rev-vdW-DF2 run on cubic Ti₂MoCu [Fm3̄m], (110) slab, film 8.7 angstroms in thickness finished: near-Fermi-level density of states (DOS, window half-width ≈ 0.2 eV) = 0.998 states/eV per atom
r²SCAN+rVV10 run on tetragonal CaNi₄Ge₆ [I4̄2m], (001) slab, film 4.4 angstroms in thickness (remark: doubtful) finished: near-Fermi-level density of states (DOS, window half-width ≈ 0.2 eV) = 0.553 states/eV per atom
r²SCAN+D3(BJ) run on L12 TaRh3 [Pm-3m], (111) surface, 8.9 Å film finished: near-Fermi-level density of states (DOS, window half-width ≈ 0.2 eV) = 0.959 states/eV per atom
DFT (r2SCAN) run on AgCu4Al2 [I4/mmm] finished: near-Fermi-level density of states (DOS, window half-width ≈ 0.2 eV) = 0.241 states/eV per atom
hybrid DFT (HSE06) run on Ag8Sb [I4/mmm], (110) surface, 12.3 Å film finished: near-Fermi-level density of states (DOS, window half-width ≈ 0.2 eV) = 0.254 states/eV per atom
DFT (r2SCAN) run on rhombohedral Co₃Cu [R3̄m], (112̄0) slab, film 7.4 angstroms in thickness finished: near-Fermi-level density of states (DOS, window half-width ≈ 0.2 eV) = 0.778 states/eV per atom, spin polarization near the Fermi level = -55.87 %, largest local spin magnetic moment μ_spin = 2.080 Bohr magnetons
hybrid DFT (HSE06) run on alpha-Fe, (110) slab, film 11.8 angstroms in thickness finished: near-Fermi-level density of states (DOS, window half-width ≈ 0.2 eV) = 0.583 states/eV per atom, spin polarization near the Fermi level = -64.63 %, largest local spin magnetic moment μ_spin = 3.072 Bohr magnetons
HSE12s+SOC run on tetragonal V₂MoPd [P4/mmm], (110) slab, film 8.7 angstroms in thickness finished: near-Fermi-level density of states (DOS, window half-width ≈ 0.2 eV) = 0.635 states/eV per atom
r²SCAN+SOC run on V7Rh [I4/mmm], (100) surface, 4.2 Å film finished: near-Fermi-level density of states (DOS, window half-width ≈ 0.2 eV) = 1.583 states/eV per atom
DFT (r2SCAN) run on Fe2Co2Ni [I4mm], (100) surface, 3.7 Å film finished: near-Fermi-level density of states (DOS, window half-width ≈ 0.2 eV) = 0.664 states/eV per atom, spin polarization near the Fermi level = -60.08 %, largest local spin magnetic moment μ_spin = 3.091 Bohr magnetons
hybrid DFT (HSE06) run on trigonal Co₂PtNiCu₄ [P3m1], (112̄0) slab, film 6.4 angstroms in thickness finished: near-Fermi-level density of states (DOS, window half-width ≈ 0.2 eV) = 0.296 states/eV per atom, spin polarization near the Fermi level = -15.02 %, largest local spin magnetic moment μ_spin = 2.211 Bohr magnetons
vdW-DF-cx run on VPd, (001)-oriented film, roughly 12 Å in thickness, outermost Pd sites occupied by Ni finished: near-Fermi-level density of states (DOS, window half-width ≈ 0.2 eV) = 1.275 states/eV per atom